At the phonons alone in r²SCAN, at 300 K level, CdTi4N3 in P63/mmc shows an electron MFP at 300 K from r²SCAN of 3.6 nm.
At the phonons alone in r²SCAN, at 300 K level, β-MoB in Cmcm shows an electron MFP at 300 K from r²SCAN of 6.5 nm.
At the phonons alone in r²SCAN, at 300 K level, ScGe in Cmcm shows an electron MFP at 300 K from r²SCAN of 8.3 nm.
At the phonons alone in r²SCAN, at 300 K level, CoNiSi4 in R-3m shows an electron MFP at 300 K from r²SCAN of 23.8 nm.
According to phonons alone in r²SCAN, at 300 K, LiHf2Al5 in Pbam has an electron MFP at 300 K from r²SCAN of 18.3 nm.
According to phonons alone in r²SCAN, at 300 K, RuIr2 in Immm has an electron MFP at 300 K from r²SCAN of 6.9 nm.